Computed values

crystal & case & method & remark & highest occupied level of the slab relative to the vacuum level before reaction [eV] & position of the slab's lowest empty level prior to reaction, with the vacuum level set to zero [eV] & difference in outward supercell dipole between the transition state and the starting surface (TS minus surface) [e Å] \\
\hline
a-SiO$_{2}$ with Si-CH$_{3}$ species at an areal density of 4.1 nm⁻² & etch step (*O)3Si(CH3) + HF(g) → (*O)3SiF + CH4(g) (HF replacing CH3), at the Si that starts bonded to O at 1.61, O at 1.64, O at 1.66 and C at 1.84 Å, whose 1.84 Å bond breaks, 1.45 nm² cell & r²SCAN+rVV10 & one patch of a glass that a learned potential made; one site of one small amorphous model & -7.25 & -1.11 & 0.19 \\